First-principles data

* IrInSn3 (Pmma, orthorhombic), 193Ir Mössbauer spectroscopy: DFT-r2SCAN δIS (Ir, rel. to Ir metal) -0.48 mm/s
* Co2Ni3Ir (Cmmm), 193Ir Mössbauer spectrum: DFT-r2SCAN δIS (Ir, rel. to Ir metal) 0.77 mm/s